Computed values

SrCaAgBi in F-43m, Pd substituting for Ag, 1 in 8
functional: HSE06
remark: doubtful
theoretical largest energy gap near the Fermi level: 0.447 eV
theoretical energy gap between occupied and unoccupied states: 0.000 eV

orthorhombic Ga1 La1 O3 in #74
functional: SevenNet-l3i5 (machine-learned potential)
formation enthalpy: -2.7 eV per atom

(112̄0) hexagonal C1 N2 Nb2 W1 surface in #187, film 4.4 angstroms in thickness
functional: r²SCAN+SOC
DOS within ~0.2 eV of E_F: 0.655 states/eV per atom

VRu, (110) film, about 8 Å thick
functional: HSE06
DOS within ~0.2 eV of E_F: 0.654 states/eV per atom

monoclinic Cl6 Hg1 Ir1 in #5, 2D sheet, number of layers: 1
functional: rev-vdW-DF2
spin polarization near the Fermi level: -65.67 %
largest local magnetic moment (spin contribution): 0.555 μB

Cu3InO6 in Cmmm
functional: HSE06
DOS within ~0.4 eV of E_F: 0.004 states/eV per atom
largest local magnetic moment (spin contribution): 1.087 μB

(100) orthorhombic As1 Ta1 Te1 surface in #71, film 3.6 angstroms in thickness
functional: r2SCAN
DOS within ~0.2 eV of E_F: 0.678 states/eV per atom

Hf2Zr4TiN7 in Cm, neutral Zr vacancy (site 4 of 4), 42-atom cell
functional: vdW-DF-cx
DOS within ~0.4 eV of E_F: 0.314 states/eV per atom